Simulation summary

ordered Hf2Sn0.5Ge0.5 (101) [P4/mcc], t_film = 4.2 Å by HSE06 (remark: doubtful: it includes the strain energy of another functional's geometry) -> E_surf 1.8 J m-2
BaIrPdO6 [P312] by r2SCAN-L -> largest atomic spin magnetic moment 1.299 Bohr magnetons
1T-TiSe2 [P-3m1], Pb_Ti defect, 1/9 substitution by PBEsol+DMFT -> largest paramagnetic-state d-shell local moment at long times 0.049 Bohr magnetons, maximum equal-time d-shell moment 1.468 Bohr magnetons
Pt3Sb2 (110) [Ibam], t_film = 11.1 Å by r2SCAN -> mean distance to the closest neighbouring atom 2.594 Å, extent of the slab's atomic coordinates along the surface normal 10.13 Å, min. internuclear distance 2.542 Å
LiLa2FeO6 [R-3], Ti_Li defect, 1/4 substitution by r2SCAN+rVV10 (remark: not the ground state) -> calculated widest DOS gap near the Fermi level EF 0.435 eV, calculated gap between the highest occupied and lowest unoccupied levels 0.435 eV
BaO2 [Cmce], F_O defect (site 1 of 2), 1/16 substitution by HSE06 -> calculated widest DOS gap near the Fermi level EF 3.217 eV, calculated gap between the highest occupied and lowest unoccupied levels 1.166 eV, net magnetic moment of the simulation cell (spin only) 1 Bohr magnetons, largest atomic spin magnetic moment 0.428 Bohr magnetons
PrRu2Ge2 [I4/mmm] by EV93 -> density of states within about 0.4 eV of the Fermi energy 1.123 states/eV per atom, degree of spin polarisation around EF 54.32 %, largest atomic spin magnetic moment 2.006 Bohr magnetons
BaRu2O6 [P-31m] by mTASK (remark: doubtful: the average over energy may be far from the value at the Fermi level itself, and can even change the other way) -> density of states within about 0.4 eV of the Fermi energy 0.533 states/eV per atom
Ir3CoSi2 [Pmc21], Co_Ir^{0} defect (next to 8 Ir and 5 Si), supercell of 24 atoms by PBEsol -> density of states within about 0.4 eV of the Fermi energy 0.708 states/eV per atom, degree of spin polarisation around EF -5.52 %, net magnetic moment of the simulation cell (spin only) 2.335 Bohr magnetons, largest atomic spin magnetic moment 0.524 Bohr magnetons
Pt3Si [C2/m], Au substituting for Si, 1 in 8 by HSE06 -> density of states within about 0.4 eV of the Fermi energy 0.342 states/eV per atom
Cs2TiBr5I (100) [I4mm], t_film = 11.5 Å by r2SCAN -> E_vac − E_CBM 4.8 eV
MgSeO4 [I-4], (100) surface, 8.1 Å film by HSE06 -> calculated band gap Eg 5.9 eV